When W2NiRh2Ir3 (Amm2) is calculated with r2SCAN, the shear modulus is 155 GPa and the Young modulus is 403 GPa.

We ran r²SCAN+rVV10 on NdRhO3 (Pnma) (remark: 4f moments left out) and found that its magnetic moment is 0.0 Bohr magnetons per atom.

We ran r2SCAN on Ba2GeSiN4 (Cmc2_1) and found that its shear modulus is 35 GPa and its Young modulus is 93 GPa.

We ran r²SCAN+rVV10 on BC9N2 (Pm) and found that its magnetic moment is 0.0 Bohr magnetons per atom.

We ran r²SCAN+rVV10 on InP3 (R-3m) and found that its calculated density is 4.30 g cm⁻³, its decomposition energy ΔEd (compound minus competing phases) is 25 meV atom⁻¹, its energy of cohesion is 3.48 eV/atom and its N(EF) is 0.11 per eV per atom.

We ran r²SCAN+rVV10 on the (0001) surface of NaNbSe2 (P6_3/mmc) and found that its surface energy is 0.8 J/m².

We ran r2SCAN on Y2HfN2Se2 (I4_1/acd) and found that its bulk modulus is 95 GPa.

We ran r2SCAN on Hf2TaC3 (C2/m) and found that its magnetic moment is 0.0 Bohr magnetons per atom.

When Hf3Sn5O16 (C2) is calculated with r²SCAN+rVV10, the mean atomic volume is 12 Å³/atom.

We ran r2SCAN on the (211) surface of ThCu4Cd (F-43m) and found that its surface energy is 1.6 J/m².

When CaFe2O4-type CaCo2O4 is calculated with r²SCAN+U, the calculated energy gap is 2.2 eV.

We ran PBEsol on Ti25Mo5N29 (P4/m) and found that its magnetic moment is 0.0 Bohr magnetons per atom.